Calculated properties

| Formula | Space group | Case | Method | Remark | Result |
|---|---|---|---|---|---|
| ordered AlAs0.2Sb0.8 | R3m | +2.25% shear strain between [0001] and [11-20] | PBEsol | without LO-TO splitting | top optical phonon 353 cm-1 |
| LiCuSc2Se4 | I-42m | - | HSE06 | - | lattice constant a 5.935 Å; lattice constant c 11.55 Å; density 3.889 g/cm³; mean distance to the nearest neighbour 2.514 Å |